Simulation summary

PBEsol (partly with r2SCAN force constants) + T-matrix and Boltzmann transport gives the Te$_\text{C}$ defect in 4H-silicon carbide (P6$_{3}$mc, hexagonal) (4H, C(k) site, q = +2, free-carrier scattering neglected, directionally averaged) (remark: the same calculation in r2SCAN missed its lab check on dopants that give free carriers; the defect's scattering is probably a little low; rough, as it's largely extrapolated to long waves; from a small supercell, whose images affect the defect strongly) a lattice thermal conductivity at 300 K (1e21 defects/cm³) of 41.1 W/(m K).

HSE06 (partly with r2SCAN force constants) + T-matrix and Boltzmann transport predicts that the Pt$_\text{C}$ defect in cubic diamond (carbon) (defect charge +1, spin moment 1 μ$_{B}$, phonon-electron scattering not included) (remark: the same calculation in r2SCAN missed its lab check on dopants that give free carriers; leaves out scattering by the defect's spin or reorientation; rough, as its electronic state depends on the k-points; the force constants are rough) has a lattice thermal conductivity at 300 K (1e17 defects/cm³) of 2540 W/(m K), a lattice thermal conductivity at 300 K (1e18 defects/cm³) of 2250 W/(m K), a lattice thermal conductivity at 300 K (1e19 defects/cm³) of 1340 W/(m K) and a lattice thermal conductivity at 300 K (1e20 defects/cm³) of 359 W/(m K).

HSE06 (partly with r2SCAN force constants) + T-matrix and Boltzmann transport predicts that As on O's site in MgO (Fm-3m) (charge +1, 2 unpaired electrons, no free-carrier scattering, 1e20 defects/cm³) (remark: the same calculation in r2SCAN missed its lab check on dopants that give free carriers; leaves out scattering by the defect's spin or reorientation) has a lattice thermal conductivity at 300 K (with only the defect's mass change) of 45.8 W/(m K).

r2SCAN + T-matrix and Boltzmann transport predicts that a vacant Si lattice site in beta-silicon nitride (-4 charge state, 1 × 10²⁰ defects per cm³, excluding phonon scattering by free carriers) (remark: this method missed its lab check on dopants that give free carriers; the defect's scattering is probably a little low; this method makes the pure crystal's conductivity far too high; a lower structure may have been missed; this charge state may not be the stable one) has a lattice thermal conductivity at 300 K (perpendicular to c) of 68.4 W/(m K) and a lattice thermal conductivity at 300 K (along c) of 115 W/(m K).